gas-phase reaction HfCp2Cl2 + H2O → HfCp2Cl(OH) + HCl | CCSD(T)//PBE0-D3(BJ) (remark: not checked against measurements) | reaction enthalpy ΔH$_{r}$ at T = 298 K: 43.5 kJ/mol